Calculated properties

compound & space group & functional & remark & formation energy per atom [eV/atom] \\
\hline
AlBa2Zn & P4/mmm & DFT (PBEsol) & - & -0.09 \\
HSSeY & Pm & MACE-MPA-0+D3(BJ) (machine-learned potential) & - & -1.35 \\
AgAlS4Sn & I-4 & PET-OMat-S+D3(BJ) (machine-learned potential) & - & -0.67 \\
Al3PdSi2Zr3 & P-62m & DFT (PBEsol) & - & -0.78 \\
Ti4RuPtSi4 & C2/m & HSE06 hybrid DFT & - & -0.86 \\
half-Heusler HfNiPb & - & DFT (PBEsol) & - & -0.37 \\
AlInZn & P4/nmm & PET-OMAD-S (machine-learned potential) & - & 0.04 \\
CaP4Pd2 & I4/mmm & RPA@r²SCAN & - & -0.52 \\
Br6GaIn & C2 & PET-MAD-S 1.6+D3(BJ) (machine-learned potential) & - & -1.16 \\
NaZnCdGaO4 & I-4 & r2SCAN meta-GGA & - & -1.72 \\
SrSiNb2O8 & C2/m & DFT-LDA & doubtful: it includes the strain energy of another functional's geometry & -3.05 \\
Hf2S4Se6Sn3 & P3m1 & rev-vdW-DF2 & - & -0.83 \\
AlGeNaO4 & I-4 & RPA@r²SCAN & - & -2.50 \\
Re3S5Te3Ti & P3m1 & rVV10 & - & -0.32 \\
B2GaNSb2 & P3m1 & HSE06 hybrid DFT & doubtful: it includes the strain energy of another functional's geometry & 0.17 \\
Al3AsSb2 & P3m1 & PET-OMat-S (machine-learned potential) & - & -0.23 \\
Pt3SSe4Te & Cm & r²SCAN+rVV10 & doubtful: it includes the strain energy of another functional's geometry & -0.44 \\
As3Ga3InN & Pm & TM & doubtful: it includes the strain energy of another functional's geometry & -0.16 \\
Cl6CsNaSr2 & R3 & vdW-DF2 & - & -2.55 \\
C2Nb2Ta & R-3m & DFT (PBEsol) & - & -0.64 \\
Ag4In2Sc5Ti & I4/mmm & DFT (PBEsol) & - & -0.29 \\
CMgZr2 & P6_3/mmc & HSE06 hybrid DFT & doubtful: it includes the strain energy of another functional's geometry & -0.57 \\
K2BaCdBiSb & I212121 & r2SCAN meta-GGA & - & -0.65 \\
Ga3N7Sc4 & R-3m & r2SCAN meta-GGA & - & -1.30 \\
LaRuNi & Imma & HSE06 hybrid DFT & doubtful: it includes the strain energy of another functional's geometry & -0.25 \\
Al5CuY & P4/mmm & BLYP & - & -0.34 \\
CaZnGa3 & I-4m2 & MS2 & - & -0.39 \\
K4STe & R-3m & PET-OMat-S (machine-learned potential) & - & -1.04 \\
TiZnSi & Cmcm & r²SCAN+SOC & - & -0.35 \\
Co2Mo2NiPt & P4/mmm & r²SCAN+rVV10 & doubtful: it includes the strain energy of another functional's geometry & 0.20 \\
Ge2Pb5Sn & R3m & WC & doubtful: it includes the strain energy of another functional's geometry & 0.27 \\
Pb5S4Se & R-3m & PET-OMAD-S (machine-learned potential) & - & -0.54 \\